Compound  Symmetry  Theory  Result
TlGa2Cl8  C2/m  r²SCAN+rVV10  conduction-band density-of-states effective mass 5.9 mₑ; effective density of states in the conduction band at room temperature 3.6e+20 cm⁻³; energy separation to the next conduction band of the same spin 3.40 eV; mh* 7.6 mₑ; effective hole mass for density of states calculations 12 mₑ; effective density of states in the valence band at room temperature 9.9e+20 cm⁻³
Li3HoEr2Se6  C2/m  r²SCAN  conduction-band density-of-states effective mass 1.2 mₑ; effective density of states in the conduction band at room temperature 3.1e+19 cm⁻³; CB1–CB2 separation 0.57 eV; mh* 0.78 mₑ; effective hole mass for density of states calculations 2.2 mₑ; effective density of states in the valence band at room temperature 8.3e+19 cm⁻³